Calculated properties

| formula | space group | theory | remark | result |
|---|---|---|---|---|
| FeGaIrO6Sc | P31m | DFT (r2SCAN) | - | largest site-resolved magnetic moment 3.59 μ_B; μ0M 0.00 T; energetic preference for ferromagnetism over the lowest-lying alternative ordering -271 meV per magnetic atom |
| Ir7Ni3 | C2/m | DFT (r2SCAN) | - | largest site-resolved magnetic moment 0.84 μ_B; μ0M 0.43 T; magnitude of the spin polarisation of the Fermi-level density of states 10 %; energetic preference for ferromagnetism over the lowest-lying alternative ordering 25 meV per magnetic atom |
| Y3Ni6N | Pm | DFT (r2SCAN) | the magnetic order is undecided | largest site-resolved magnetic moment 0.49 μ_B; μ0M 0.11 T; magnitude of the spin polarisation of the Fermi-level density of states 33 %; energetic preference for ferromagnetism over the lowest-lying alternative ordering 0.0 meV per magnetic atom |
| LaO5W | Cmmm | r²SCAN+rVV10 | - | largest site-resolved magnetic moment 0.22 μ_B; μ0M 0.00 T; energetic preference for ferromagnetism over the lowest-lying alternative ordering -13 meV per magnetic atom |
| AlMnSi2Y | P-3m1 | DFT (r2SCAN) | - | largest site-resolved magnetic moment 3.68 μ_B; μ0M 0.00 T; magnitude of the spin polarisation of the Fermi-level density of states 0.00 %; energetic preference for ferromagnetism over the lowest-lying alternative ordering -69.7 meV per magnetic atom |
| Ge2MnNi2Y | P-3m1 | DFT (r2SCAN) | - | largest site-resolved magnetic moment 3.68 μ_B; μ0M 0.00 T; magnitude of the spin polarisation of the Fermi-level density of states 0.00 %; energetic preference for ferromagnetism over the lowest-lying alternative ordering -7 meV per magnetic atom |
| Fe4MnN5 | R3m | DFT (r2SCAN) | - | largest site-resolved magnetic moment 3.13 μ_B; μ0M 0.00 T; magnitude of the spin polarisation of the Fermi-level density of states 0.00 %; energetic preference for ferromagnetism over the lowest-lying alternative ordering -223 meV per magnetic atom |
| Hf2Ni3V5 | P2/m | DFT (r2SCAN) | - | largest site-resolved magnetic moment 1.18 μ_B; μ0M 0.10 T; magnitude of the spin polarisation of the Fermi-level density of states 6 %; energetic preference for ferromagnetism over the lowest-lying alternative ordering -14 meV per magnetic atom |
| Mg3Mn2N4 | C2/c | DFT (r2SCAN) | - | largest site-resolved magnetic moment 3.09 μ_B; μ0M 0.00 T; energetic preference for ferromagnetism over the lowest-lying alternative ordering -223 meV per magnetic atom |
| Fe4Ge3 | P-3m1 | DFT (r2SCAN) | the magnetic order is undecided | largest site-resolved magnetic moment 2.42 μ_B; μ0M 0.53 T; magnitude of the spin polarisation of the Fermi-level density of states 5 %; energetic preference for ferromagnetism over the lowest-lying alternative ordering -12 meV per magnetic atom |
| Ni4O8Pb | P-1 | hybrid DFT (HSE06) | the magnetic order is undecided | largest site-resolved magnetic moment 0.87 μ_B; μ0M 0.00 T |
| CrIn2O3 | C2/m | r²SCAN+U | - | largest site-resolved magnetic moment 2.94 μ_B; μ0M 0.00 T; energetic preference for ferromagnetism over the lowest-lying alternative ordering -37 meV per magnetic atom |